Calculated properties

Compound  Space group  Functional  Local magnetic moment on Cu [μB]
C10H20CuN2O6  P2_1/c  r2SCAN+rVV10  0.67